Simulation summary

MnPdNi$_4$ (F-43m, #216), parallel (FM) spin order | DFT-PBEsol | net magnetic moment μ 0.95 μ_B/atom
Sr$_2$CrTaO$_6$ (P4/mbm, #127) | LAK (remark: not the ground state) | net magnetic moment μ 0.30 μ_B/atom
VTe$_2$ (P6$_3$mc, #186), under biaxial strain of +2.25% in the (0001) plane | DFT (LDA) | net magnetic moment μ 0.18 μ_B/atom
Mg$_2$VO$_3$ (Immm, #71), +1% [010] uniaxial strain | DFT (r2SCAN) | net magnetic moment μ 0.00 μ_B/atom
Pd$_9$Ni$_2$Au (P4/mmm, #123) | DFT (r2SCAN) | net magnetic moment μ 0.39 μ_B/atom
Mn$_2$Fe$_5$Pt$_3$ (P2/m, #10), in the Mn$_2$Fe$_5$Ni$_3$ lattice | rev-vdW-DF2 | net magnetic moment μ 0.41 μ_B/atom
Fe7Ir (P4/mmm) | hybrid DFT (HSE06) | net magnetic moment μ 2.70 μ_B/atom
Hf$_2$NbMn$_3$ (R-3m, #166) | vdW-DF-C09 | net magnetic moment μ 0.45 μ_B/atom
alpha-NiMoO$_4$ (C2/m, #12), under biaxial strain of +0.8% in the (001) plane | DFT-PBEsol | net magnetic moment μ 0.33 μ_B/atom
FeZr$_2$Ga$_2$ (P4/mbm, #127) | DFT-PBEsol | net magnetic moment μ 0.23 μ_B/atom
TiP (I4$_1$md, #109) | revTPSS | net magnetic moment μ 0.21 μ_B/atom
CaVS$_3$ (Cmc2$_1$, #36) | WC | net magnetic moment μ 0.12 μ_B/atom
Co$_3$Ni$_3$GeSi$_5$ (Pmm2, #25), (001)-plane biaxial strain: -1.5%, cell clamped out of plane | DFT-PBEsol | net magnetic moment μ 0.10 μ_B/atom
IrCoAl$_2$ (P4/mmm, #123), in the IrCoGa$_2$ lattice | DFT (r2SCAN) | net magnetic moment μ 0.11 μ_B/atom
CrHfF$_6$ (R-3, #148) | TM | net magnetic moment μ 0.50 μ_B/atom
Fe3Co2Ni (C2/m), at 9 GPa | r²SCAN-L | net magnetic moment μ 1.86 μ_B/atom
RuAu$_7$ (I4/mmm, #139) | DFT-PBEsol | net magnetic moment μ 0.00 μ_B/atom
Mn2ZnC (R-3m) | DFT (r2SCAN) | net magnetic moment μ 1.25 μ_B/atom
NiGeS$_3$ (P-31m, #162) | DFT (LDA) | net magnetic moment μ 0.00 μ_B/atom
NbCoSe$_2$ (P-4m2, #115) | r²SCAN+rVV10 | net magnetic moment μ 0.15 μ_B/atom
V$_2$MoO$_6$ (P-31m, #162), under biaxial strain of +2.4% in the (0001) plane | DFT-PBEsol | net magnetic moment μ 0.43 μ_B/atom
Mg5VO6 (C2/m) | hybrid DFT (HSE06) | net magnetic moment μ 0.25 μ_B/atom
CoPd$_3$ (Pmmn, #59), ↑↑↓↓ | DFT (r2SCAN) | net magnetic moment μ 0.00 μ_B/atom [expt.: CoPd3 (phase not stated): saturation moment per atom = 0.85 μB (extrapolated to 0 K and infinite field, magnetic induction)]
GdNi$_2$P$_2$ (I4/mmm, #139) | PBEsol+SOC | net magnetic moment μ 1.37 μ_B/atom